Simulation summary

| Crystal | Symmetry | System | Theory | Result |
|---|---|---|---|---|
| CsYTe2 | P6_3/mmc, hexagonal | cell parameters taken from CsLaTe2 | DFT (r2SCAN) | ⟨dNN⟩ 3.384 angstrom; Y-site bond length averaged over the 6 nearest neighbours 3.195 angstrom |
| Mo3Cr | Immm, orthorhombic | +2% equibiaxial strain in (001), other strain components zero | DFT (r2SCAN) | ⟨dNN⟩ 2.677 angstrom; d_min(Mo–first shell) 2.669 angstrom; maximum distance from Mo to its first-shell neighbors 2.727 angstrom |
| Lu4Cu4O4SSe3 | P4mm | on the lattice of La4Cu4O4SSe3 | DFT (PBEsol) | ⟨dNN⟩ 2.337 angstrom; Lu-site bond length averaged over the 4 nearest neighbours 2.241 angstrom |
| PtNi5 | P-6m2, hexagonal | +1.5% equibiaxial strain in (0001), other strain components zero | DFT (PBEsol) | ⟨dNN⟩ 2.474 angstrom; d_min(Pt–first shell) 2.604 angstrom; maximum distance from Pt to its first-shell neighbors 2.653 angstrom |
| Heusler FeCo2Ge | Fm-3m | +2.4% uniaxial strain along [110], other dimensions held | DFT (r2SCAN) | ⟨dNN⟩ 2.469 angstrom; d_min(Ge–first shell) 2.469 angstrom; maximum distance from Ge to its first-shell neighbors 2.510 angstrom |
| MgTe | F-43m, cubic | -3.6% axial strain along [001] at fixed cross-section | DFT (r2SCAN) | ⟨dNN⟩ 2.765 angstrom; d_min(Mg–first shell) 2.765 angstrom; maximum distance from Mg to its first-shell neighbors 2.765 angstrom |
| Sr3In4O9 | R3 | on the lattice of Sr3Lu4O9 | hybrid DFT (HSE06) | ⟨dNN⟩ 2.248 angstrom; In-site bond length averaged over the 6 nearest neighbours 2.230 angstrom |
| orthorhombic PdSi | - | -3.6% axial strain along [001] at fixed cross-section | DFT (r2SCAN) | ⟨dNN⟩ 2.420 angstrom; d_min(Pd–first shell) 2.420 angstrom; maximum distance from Pd to its first-shell neighbors 2.875 angstrom |